Simulation summary

When ordered CdSe0.75Te0.25 [Cm, No. 8] ((100) biaxial strain, ε = +1.2%) is calculated with r²SCAN, the computed band gap is 0.85 eV. We ran HLE17 on TaWS2Se2 [P-3m1, No. 164] and found that its computed band gap is 0.00 eV. When InGa4Sb5 [Cm] is calculated with revPBE0, the computed band gap is 1.05 eV. When MgCdSi2As4 [I-4, No. 82] is calculated with M11-L, the computed band gap is 1.82 eV. We ran DSH on CO2 (carbon dioxide) [Pa-3, No. 205] (+1.5% [110] uniaxial strain) and found that its computed band gap is 12.32 eV. When the La-Pd-Ag compound La4PdAg3 [Pmm2, No. 25] ((001) biaxial strain, ε = -0.75%) is calculated with BLYP, the computed band gap is 0.00 eV. We ran mBEEF on WHf2S4Se2 [P3m1, No. 156] and found that its computed band gap is 0.00 eV. We ran HSE on Rb5RhTeO2 [P4/mmm, No. 123] and found that its computed band gap is 2.47 eV. When Ta4IrRhCo2 [Amm2] (on the lattice of Zr4IrRhCo2) is calculated with HSE, the computed band gap is 0.00 eV. When HfCl4 (hafnium tetrachloride) [P2/c, No. 13] (under biaxial strain of +2% in the (001) plane, other dimensions fixed) is calculated with rev-vdW-DF2, the computed band gap is 3.93 eV. When C24H20O4 [P2_1/c, No. 14] is calculated with HSE06+D3(BJ), the computed band gap is 0.93 eV. We ran r2SCAN+rVV10 on bismuth sulfide (Bi3S4) [C2/m, No. 12] and found that its computed band gap is 0.00 eV.